DFT results

amorphous SiO2 with 4.1 OH per nm², gain peak (mostly the O-H stretch of weakly hydrogen-bonded OH bonded to Si) in the infrared difference spectrum (after less before, reacting groups only, field normal to the surface, 20 cm-1 line width) of the step O-H* + (O)2Hf(C5H5)(NMe2)* → (O)3Hf(C5H5)* + HNMe2 (earlier: HfCp(NMe2)3 binds at O-H and loses NMe2 as HNMe2, then the grafted group loses NMe2 as HNMe2 to another O-H), 1.5 nm² cell by r2SCAN+rVV10 (remark: not checked against measurements; one small patch, and a learned potential made the glass; the product may have lower forms) => gain in integrated IR intensity per cell, taken as that of one line of matching height 5.9 km/mol
clean Si(001)-2×1, gain peak (mostly the O-H stretch of OH bonded to Si) in the infrared difference spectrum (after less before, reacting groups only, field normal to the surface, 20 cm-1 line width) of the step H2O(g) → OH* + H* (at the two atoms of one dimer (bare Si and bare Ge)), 2.4 nm² cell by r2SCAN+rVV10 (remark: not checked against measurements; the product may have lower forms) => gain in integrated IR intensity per cell, taken as that of one line of matching height 15 km/mol
(2×1)-reconstructed Ge(100) surface with each dimer capped by one OH and one H and all OH on the same side of the row, gain peak (mostly the twist of CH2 bonded to C and N) in the infrared difference spectrum (after less before, reacting groups only, field normal to the surface, 20 cm-1 line width) of the step O-H* + Hf(NEtMe)4 → O-Hf(NEtMe)3* + HNEtMe, cell area 1.3 nm² by r2SCAN+rVV10 (remark: not checked against measurements; the product may have lower forms) => gain in integrated IR intensity per cell, taken as that of one line of matching height 7.4 km/mol
clean Ru(0001), gain peak (mostly the rock of CH3 bonded to N; the lower in wavenumber of 2 such) in the infrared difference spectrum (after less before, reacting groups only, field normal to the surface, 20 cm-1 line width) of the step Ti(NMe2)4 → Ti(NMe2)3* + NMe2*, cell area 1.0 nm² by r2SCAN+rVV10 (remark: not checked against measurements; the product may have lower forms) => gain in integrated IR intensity per cell, taken as that of one line of matching height 1.5 km/mol
AlN(10-10), with one OH on each top Al and one H on each top N, gain peak (mostly the N-H stretch of weakly hydrogen-bonded NH bonded to three Al; the lower in wavenumber of 2 such) in the infrared difference spectrum (after less before, reacting groups only, field normal to the surface, 20 cm-1 line width) of the step O-H* + MoO2Cl2 → O-MoO2Cl* + HCl, 0.9 nm² cell by r2SCAN+rVV10 (remark: not checked against measurements; the product may have lower forms) => gain in integrated IR intensity per cell, taken as that of one line of matching height 4.0 km/mol
amorphous InGaZnO4 with 6.9 OH per nm², gain peak (mostly the bend of OH bonded to Ga and In; the higher in wavenumber of 2 such) in the infrared difference spectrum (after less before, reacting groups only, field normal to the surface, 20 cm-1 line width) of the step O-H* + O-WF5* → (O)2WF4* + HF (earlier: WF6 binds at O-H and loses F as HF), 1.2 nm² cell by r2SCAN+rVV10 (remark: not checked against measurements; one small patch, and a learned potential made the glass; the product may have lower forms) => gain in integrated IR intensity per cell, taken as that of one line of matching height 5.2 km/mol
clean Mo(110), gain peak (mostly the N-H stretch of NH bonded to two Mo and N) in the infrared difference spectrum (after less before, reacting groups only, field normal to the surface, 20 cm-1 line width) of the step N2H4 → NHNH2* + H* (N2H4 dissociates at a bond to H), cell area 1.1 nm² by r2SCAN+rVV10 (remark: not checked against measurements; the product may have lower forms) => gain in integrated IR intensity per cell, taken as that of one line of matching height 2.2 km/mol
clean Ir(111), gain peak (mostly the umbrella of CH3 bonded to Ga) in the infrared difference spectrum (after less before, reacting groups only, field normal to the surface, 20 cm-1 line width) of the step GaMe3 → GaMe2* + Me*, cell area 1.0 nm² by r2SCAN+rVV10 (remark: not checked against measurements; the product may have lower forms) => gain in integrated IR intensity per cell, taken as that of one line of matching height 6.1 km/mol